## polar orthorhombic (Pca21) HfO2 with Mg on 3.12% of the cation sites and compensating vacancies on 1.56% of the O sites, (111) film at 0% biaxial strain, one quasi-random Hf31MgO63 cell, uniform polarization reversal with the polar and spacer layers swapping roles
r²SCAN+rVV10 results
remark: this method missed its lab check; another path to the same state is lower; real films switch at far lower fields
forward-switching intrinsic E_c, from the steepest gradient of the energy–polarization path: 15.7 MV/cm
intrinsic coercive field from the maximum slope of the switching path, backward: 13.0 MV/cm